Formula, Space group, System, Theory, Remark, E_f [eV]
MgSc₄In₃, Pmma, "neutral scandium vacancy (site 1 of 2), supercell size: 32 atoms, reference: pure elements", r2SCAN+D3(BJ)-ATM+SOC, doubtful: it includes the strain energy of another functional's geometry, 1.73
Pd₂AuZn₆, P6̄2m, "neutral palladium vacancy, supercell size: 27 atoms, reference: pure elements", WC, doubtful: it includes the strain energy of another functional's geometry, 2.19
NbVMo2, Fm-3m, "neutral Nb vacancy, 32-atom cell, from the pure elements", GGA-PBEsol, -, 3.77
Mo₆PtAl, P4̄m2, "neutral antisite molybdenum on the platinum sublattice, supercell size: 32 atoms, reference: pure elements", rVV10, doubtful: it includes the strain energy of another functional's geometry, 0.73
α-niobium(IV) oxide, -, "neutral hydrogen in an interstitial position, 48-atom host supercell, O-rich regime", r²SCAN, -, 0.93
La4As2SbBi, P2/m, "neutral La vacancy (next to 3 As, 2 Bi and 1 Sb), 32-atom cell, from the pure elements", MACE-MPA-0 (machine-learned potential), -, 4.86
ordered YTe₀.₅Se₀.₅, P6₃/mmc, "neutral antisite tellurium on the selenium sublattice, supercell size: 32 atoms, reference: pure elements", GGA-PBEsol, -, 1.20
Sc4BiTe2Se, P2/m, "neutral Te vacancy (site 1 of 2), 32-atom cell, from the pure elements", r²SCAN, -, 3.72
Pb5Sn3SSe7, Pm, "neutral Pb-on-Se antisite (site 1 of 7), 32-atom cell, from the pure elements", PET-MAD-S 1.6 (machine-learned potential), -, 2.31
Mn2Cr3GaS8, R-3m, "neutral Cr-on-S antisite (next to 2 Cr, 1 Ga and 1 Mn), 28-atom cell, from the pure elements", HSE, doubtful: it includes the strain energy of another functional's geometry, 6.44
KCu4S3, P4/mmm, "neutral S interstitial, 32-atom cell, from the pure elements", HSE, doubtful: it includes the strain energy of another functional's geometry, 1.88
Pt₄Au₅, I4/mmm, "neutral hydrogen in an interstitial position, 27-atom host supercell, Pt-rich regime", r²SCAN, doubtful, 0.28
Zr4CuP, P4/mcc, "neutral Cu vacancy, 24-atom cell, from the pure elements", MACE-MPA-0 (machine-learned potential), -, 1.44
Au4Cu, I4/mmm, "neutral Au-on-Cu antisite, 25-atom cell, Au-rich", PET-OMAD-S (machine-learned potential), -, 0.18
ZrPdIn₂, P4/mmm, "neutral antisite indium on the palladium sublattice, supercell size: 32 atoms, reference: pure elements", HSE, doubtful: it includes the strain energy of another functional's geometry, 2.39
CaAg2TeSe4, Imma, "neutral Te-on-Ca antisite, 32-atom cell, from the pure elements", BEEF-vdW, doubtful: it includes the strain energy of another functional's geometry, 3.86
BaBe₂ZnB₂O₆F₂, P3̄, "neutral fluorine vacancy, supercell size: 42 atoms, reference: pure elements", SevenNet-0 (machine-learned potential), -, 5.38
Sn2GeSi11, Cm, "neutral Si vacancy (site 3 of 11), 42-atom cell, from the pure elements", GGA-PBEsol, doubtful, 1.26
Cs₂CoS₂F, P3̄m1, "neutral antisite cobalt on the sulfur sublattice, supercell size: 24 atoms, reference: pure elements", vdW-DF2, doubtful: it includes the strain energy of another functional's geometry, 3.02
AgZn₅Ga₄, R3̄m, "neutral silver vacancy, supercell size: 40 atoms, reference: pure elements", r²SCAN, -, 0.90
RuNiGaAl, Pmmm, "neutral antisite nickel on the aluminum sublattice, supercell size: 32 atoms, reference: pure elements", PET-OMat-S (machine-learned potential), -, 1.51
ZnSnSi₂O₇, C2/c, "neutral tin interstitial, supercell size: 44 atoms, reference: pure elements", HSE, doubtful: it includes the strain energy of another functional's geometry, 5.14
Ba₂PdSn₃, Fmmm, "neutral barium vacancy (next to 4 Pd and 8 Sn), supercell size: 24 atoms, reference: pure elements", r²SCAN, -, 3.66
TaNb₂WC₃, R3m, "neutral tantalum vacancy, supercell size: 28 atoms, reference: pure elements", r2SCAN+SOC, doubtful: it includes the strain energy of another functional's geometry, 4.02